compound & space group & system & theory & remark & ⁹¹Zr isotropic hyperfine coupling constant [MHz] \\
\hline
monoclinic ordered Hf₀.₅Zr₀.₅O₂ & Pc & Cu substitutional on Hf, polar orthorhombic phase, Hf and Zr in alternate (001) planes, charge +1, spin 2, about C1 symmetry, nucleus: Zr with 7 O at 2.04 to 2.30 Å, 3.62 Å from the atom with the most spin & PBEsol on HSE06 geometries & hardly checked against measurements for such a metal; this charge is never the stable one; a lower, rearranged state exists; not a gapped ground state in this method; the isotropic part is numerically unsure by about 3 MHz; the isotropic part lacks core polarization & -2.70 \\
monoclinic zirconia & P2₁/c & complex of a vacancy on the O sublattice and a vacancy on the O sublattice, charge +1, spin 1/2, on the O site with 4 Zr at a mean 2.21 Å and the O site with 3 Zr at a mean 2.09 Å, about C1 symmetry, nucleus: Zr with 6 O at 2.03 to 2.26 Å, with the most spin & DD-PBE0 on HSE06 geometries & hardly checked against measurements for such a metal; much of the isotropic part may be the PAW potential's error; the isotropic part is numerically unsure by about 3 MHz; the orbital term is left out, and may be large; the isotropic part lacks core polarization & -66.5 \\